Crystal; Theory; Remark; Barrier height from the adsorbed reactant to the transition state [eV]; Transition-state energy relative to the gas-phase reactant [eV]
*HCN → *CN + *H on the Al/Ru-terminated RuAl(110) facet; rev-vdW-DF2; this method missed its lab check; 0.99; -1.30